First-principles data

| Formula | Symmetry | System | Theory | Remark | Result |
|---|---|---|---|---|---|
| hydroxylated monoclinic HfO2(-111), with 2.3 terminal OH and 2.3 bridging OH per nm² | - | Co atom (in C5H5Co; bonded to 5 C, and to 2 O of the surface) of the adsorbed product of the step O-H* + CoCp2 → O-Co(C5H5)* + CpH, coverage 0.76 per nm² | r²SCAN on r²SCAN+rVV10 geometries | the product may have lower forms; less sure, as electrons probably drifted into a level that the hole pulls down | Bader atomic charge q(Co) in the core-hole final state, hole charge counted 0.75 e; local spin magnetic moment on Co in the core-hole state 0.51 μ_B; gain in QTAIM electron population of the adsorbate due to the core hole (exaggerates the charge transfer) 0.46 |
| silanol-terminated SiO₂ (α-cristobalite, (101) face) with 4.9 single ≡Si–OH sites per nm² | - | Co atom (in C8H17CoN2; bonded to 2 N, and to 2 O of the surface) of the adsorbed product of the step O-H* + Co(iPr-amd)2 → O-Co(iPr-amd)* + HiPr-amd (iPr-amd = N,N'-diisopropylacetamidinato), coverage 0.61 per nm² | r²SCAN on r²SCAN+rVV10 geometries | the product may have lower forms | Bader charge on Co in the ground state 1.23 e; ground-state μ_spin(Co) 2.63 μ_B |
| a-SiO₂ (low density) containing one interstitial Co atom | - | charge +1, mean over cells | r2SCAN meta-GGA | the glass is a bond-switching model | Bader charge on the cobalt (Co) atom before migration 0.81 e; initial-state total magnetic moment for migration 2 μ_B; nearest-neighbour distance of Co in the initial state of migration 2.04 Å; distortion energy of the amorphous matrix in the initial state of migration 0.54 eV |
| pristine Ru(0001) | - | Co atom (bonded to 4 C and Co, and to 2 Ru of the surface; one of 2 alike) of intact adsorbed dicobalt hexacarbonyl tert-butylacetylene, coverage 0.63 per nm² | r²SCAN on r²SCAN+rVV10 geometries | partly dissociated, with a bond stretched by over 18% | Bader charge on Co in the ground state 0.53 e; Bader atomic charge q(Co) in the core-hole final state, hole charge counted 0.37 e; gain in QTAIM electron population of the adsorbate due to the core hole (exaggerates the charge transfer) 0.97 |
| zirconium disilicide (ZrSi₂) | Cmcm, #63 | vacancy-mediated Co diffusion, on Zr's site, paired with a vacancy of Zr, axes c < a < b | r2SCAN meta-GGA | - | Bader charge on Co in the most stable configuration -1.20 e; Co magnetic moment in the lowest-energy configuration 0 μ_B; relaxation volume Ω_rel of the lowest-energy state -8.2 Å^3; minimum Co-Si distance in the ground state 2.19 Å |
| interstitial Co in amorphous GeS₂ | - | charge 0, mean over cells | r2SCAN meta-GGA | a learned potential made the glass; charge or spin leaves the guest in some cells; an electronic state is unsure | Bader charge of cobalt (Co) at the saddle point of the diffusion hop 0.81 e; total magnetization at the diffusion saddle point 3 μ_B; d_min(Co–X), X = any atom, migration saddle point 2.19 Å; strain energy of the glass at the transition state of migration 1.95 eV |
| an extra Co atom in amorphous Hf2Si2O5N2 | - | charge +2, mean over cells | r2SCAN meta-GGA | a learned potential made the glass | Bader charge of cobalt (Co) at the saddle point of the diffusion hop 1.24 e; total magnetization at the diffusion saddle point 3 μ_B; d_min(Co–X), X = any atom, migration saddle point 1.92 Å; strain energy of the glass at the transition state of migration 2.73 eV |
| interstitial Co in amorphous Na₂Si₂O₅ | - | charge +2, mean over cells' lowest sites | r2SCAN meta-GGA | a learned potential made the glass | Co Bader charge 1.30 e; total magnetisation 3 μ_B |
| Cu | Fm-3m | Co on Cu's site, 108-site supercell | r2SCAN meta-GGA | - | net Bader charge of cobalt 0.20 e; closest Co-Cu contact 2.53 Å; Co off-site displacement 0.00 Å; nearest-neighbour coordination of cobalt 12; defect relaxation volume 0.6 Å^3; average principal value of the force-dipole tensor 0.6 eV |